Simulation summary

[PBEsol ΔSCF on HSE06 geometries] amorphous Hf0.5Zr0.5O2 film on amorphous SiO2, Si atom (bonded to 3 O at 1.63 to 1.68 Å and 1 Si at 2.58 Å; 1.4 Å from the defect's centre; 2.0 Å into the amorphous SiO2 from the interface) at an O vacancy (charge 0; 3.1 Å into the amorphous SiO2 from the interface) in a stack (remark: atoms' shifts narrowly missed their lab check; one small model of the interface; the frozen core made Si's shifts 12% too large in test molecules): core-level Si 2p binding-energy shift (relative to the mean line inside the amorphous SiO2 without the defect) = -0.40 eV, initial-state part of the Si 2p shift (relative to the mean line inside the amorphous SiO2 without the defect) = 0.39 eV, final-state (screening) part of the Si 2p shift (relative to the mean line inside the amorphous SiO2 without the defect) = -0.79 eV
[HSE06 ΔSCF] Si(001)/SiO2/HfO2 stack, Si atom (bonded to 1 H at 1.57 Å and 3 Si at 2.35 to 2.39 Å; bonded to the added H; 1.9 Å into the Si from the Si/SiO2 interface at the channel's upper face) at interstitial H (charge +1; 0.9 Å into the Si from the Si/SiO2 interface at the channel's upper face) in a stack (remark: atoms' shifts narrowly missed their lab check; one small model of the interface; the frozen core made Si's shifts 12% too large in test molecules): core-level Si 2p binding-energy shift (relative to the same atom without the defect) = 1.23 eV